DFT results

| compound | space group | theory | mean atomic volume [Å³/atom] |
|---|---|---|---|
| GaSb<sub>4</sub>As<sub>5</sub> | Cm | r²SCAN | 35.1 |